With hybrid DFT (HSE06), we obtain for V_O+F near the interface of the Al-doped HfO2/SiO2 stack on Si(001) (0.5 Å into the amorphous SiO2 from interface 2, the first interface of SiO2 with HfO2) (remark: one site in one model; shallow levels aren't counted; the passivant doesn't stay bonded at the defect; includes a wider rearrangement of the stack) a stable charge state q for E_F = E_V (Si) of 1 e and a stable defect charge at the n-type limit of the Si gap (E_F = E_CBM) of -1 e.

Calculations on a near-interface Si vacancy in SiO2/Si(111) (4.7 Å into the Si from interface 2, Si coordination 4) with HISS (remark: one site in one model; shallow levels aren't counted) yield a stable charge state q for E_F = E_V (Si) of 1 e and a stable defect charge at the n-type limit of the Si gap (E_F = E_CBM) of -1 e.

With TASK, we obtain for an interstitial O atom near the interface of an Al2O3 layer on Si(001) (0.5 Å into the amorphous Al2O3 from interface 2, the lower (001) face of Si against Al2O3, bonded to 2 Si at charge 0, bonded to 3 Al at charge -2) (remark: one site in one model; shallow levels aren't counted; includes a wider rearrangement of the stack; the defect moves or rebonds away from this site; its depth differs with its charge) a stable charge state q for E_F = E_V (Si) of 0.00 e and a stable defect charge at the n-type limit of the Si gap (E_F = E_CBM) of -2 e.